Calculations on NbPI (P-6m2) with rev-vdW-DF2 yield a density of states within about 0.2 eV of the Fermi level of 0.923 states/eV per atom. With r2SCAN meta-GGA, we obtain for cubic SrNbO3 (-2.25% biaxial strain in the (001) plane) a density of states within about 0.2 eV of the Fermi level of 0.236 states/eV per atom. Calculations on NbTiN2 (P-6m2) with WC yield a density of states within about 0.2 eV of the Fermi level of 0.637 states/eV per atom and a mean Fermi velocity of 2.372 10⁵ m/s. With r2SCAN meta-GGA, we obtain for Ta3Ag (Pm-3m) a density of states within about 0.2 eV of the Fermi level of 1.117 states/eV per atom and a mean Fermi velocity of 3.740 10⁵ m/s. Calculations on Ga2SbCl (R-3m) with DFT (PBE) yield a density of states within about 0.2 eV of the Fermi level of 0.461 states/eV per atom and a mean Fermi velocity of 5.568 10⁵ m/s. With DFT (PBEsol), we obtain for MoRe (Cmm2) (at 6 GPa) a density of states within about 0.2 eV of the Fermi level of 0.897 states/eV per atom. With DFT (PBE), we obtain for V3Al (Pm-3n) (spins alternating (111) planes) a density of states within about 0.2 eV of the Fermi level of 1.440 states/eV per atom, a largest spin moment on one atom of 0.000 μB and an energy relative to the ferromagnetic start of -7.23 meV per V atom. With DFT (PBEsol), we obtain for ditantalum boride (I4/mcm) a density of states within about 0.2 eV of the Fermi level of 0.465 states/eV per atom. Calculations on a 2D sheet of ferric oxychloride with DFT (PBE) (remark: not the ground state) yield a density of states within about 0.2 eV of the Fermi level of 0.589 states/eV per atom, a spin polarisation near the Fermi level of -5.66 % and a largest spin moment on one atom of 3.921 μB. Calculations on CuIn2SnO6 (P-6m2) (-1% biaxial strain in the (0001) plane) with DFT (PBEsol) yield a density of states within about 0.2 eV of the Fermi level of 0.265 states/eV per atom, a spin polarisation near the Fermi level of 63.03 %, a largest spin moment on one atom of 0.552 μB, an energy relative to the unstrained cell of 2.182 meV/atom and a mean in-plane stress, positive in tension of -2.471 GPa. With r2SCAN meta-GGA, we obtain for SrCaRu2O6 (P4/mmm) (at 8 GPa) (remark: doubtful) a density of states within about 0.2 eV of the Fermi level of 0.202 states/eV per atom and a largest spin moment on one atom of 1.061 μB. Calculations on CoRhAl (Pmmm) with DFT (PBEsol) yield a density of states within about 0.2 eV of the Fermi level of 0.862 states/eV per atom, a mean Fermi velocity of 3.863 10⁵ m/s, a spin polarisation near the Fermi level of -53.24 % and a largest spin moment on one atom of 1.817 μB.